First-principles data

With vdW-DF-cx, we obtain for the CoAuIn(11-20) surface (#156) (d_slab = 6.7 Å) a net magnetic moment μ of 0.5 Bohr magnetons per atom. With HSE06, we obtain for the RuCo2Ni(11-20) surface (#160) (d_slab = 5.1 Å) (remark: doubtful: the run may have ended in a false, metastable or unconverged electronic or spin state) a net magnetic moment μ of 1.5 Bohr magnetons per atom.